Simulation summary

crystal, symmetry, case, theory, remark, valence band maximum below the vacuum level [eV], experimental value
rhombohedral ordered Mg0.25Cd0.25Hg0.5Te, R3m, "(11-20) surface plane, t_film = 11.5 Å", HSE12, -, 5.73, -
Ca2PbSnO6, -, "(010) film, about 12 Å thick (on the ordered crystal's own axes)", GGA-PBEsol, -, 6.22, -
zinc-blende CdSe, F-43m, "(110) surface plane, t_film = 6.5 Å", r²SCAN, -, 5.88, "CdSe (phase not stated): ionisation energy = 6.62 eV (single crystal, (110) face, 1x1 surface)"
B2 KF, -, "(110) surface plane, t_film = 9.0 Å", r²SCAN, -, 5.77, KF (Fm-3m): ionisation energy = 10.44 eV (photoelectric threshold)
tetragonal Cs2TiClBr5, I4mm, "(100) surface plane, t_film = 3.7 Å", r²SCAN, -, 6.53, -
rhombohedral ordered Mg0.25Hg0.5Zn0.25Te, R3m, "(11-20) surface plane, t_film = 6.8 Å", HSE, -, 5.59, -
In2AlAs3, C2, "(100) surface, 18.9 Å film", HSE, -, 5.43, -
orthorhombic AgGaS2, Pna2_1, "(010) surface plane, t_film = 4.0 Å", GGA-PBEsol, -, 6.18, -
InGeS3, -, "Zn_In in a sheet, 1 out of 8", HISS, "doubtful: the k-mesh, or the interpolation on it, may be too coarse", 6.95, -
monoclinic Ca2Ta2O7, C2/m, "(110) surface plane, t_film = 10.9 Å", HSE12+SOC, -, 7.91, -
monoclinic KTcO3, P2_1/m, "(001) surface plane, t_film = 6.5 Å", HSE, -, 4.67, -
Sr2Au2PAs, P-6m2, "(11-20) surface, 4.4 Å film", HSE, -, 3.92, -
monoclinic Ta2SnO6, C2/m, "(110) surface plane, t_film = 10.6 Å", r2SCAN+rVV10, -, 7.23, -
trigonal Rb2NaRhBr6, P-3m1, "(11-20) surface plane, t_film = 11.0 Å", HSE12s, -, 7.07, -
monoclinic YSc2N3, P2_1/m, "(100) surface plane, t_film = 11.3 Å", HISS, -, 3.52, -
orthorhombic AgTlS, Pnma, "(010) surface plane, t_film = 8.7 Å", LDA, -, 5.26, -